First-principles data

Formula	Space group	Functional	Result
BaCoRhSn2	No. 129	r²SCAN	ΔH_f -0.3 eV atom⁻¹
CoZr4	No. 72	EAM (force field)	bulk modulus B_0 111 GPa